SevenNet-0 (machine-learned potential) gives Ni10HgAu (C2/m) a volume of 12.1 Å³/atom.